DFT results

WC gives a neutral Sn vacancy in SnSiC2 [P63mc] (32-atom cell) (remark: doubtful: the moment doesn't fit the electron count, so bands are partly filled on this k-mesh) a total spin magnetic moment of the cell of 0.964 μB and a largest atomic spin magnetic moment of 0.547 μB.